Formula  Space group  System  Theory  Result
B4ReV  P-6m2  (11-20)-oriented surface, 8.6 Å thick layer  GGA-PBEsol  average DOS within approximately ±0.2 eV of the Fermi level 0.445 states/eV per atom
AuO2  I4_1/amd  (001)-oriented surface, 7.1 Å thick layer  r²SCAN  average DOS within approximately ±0.2 eV of the Fermi level 0.901 states/eV per atom
rock-salt SSc  -  -  optB86b-vdW  average DOS within approximately ±0.2 eV of the Fermi level 0.545 states/eV per atom; average electron speed at the Fermi level 7.086 10⁵ m/s
CrB-type CaSi  Cmcm  -  PBE+rVV10L  average DOS within approximately ±0.2 eV of the Fermi level 0.457 states/eV per atom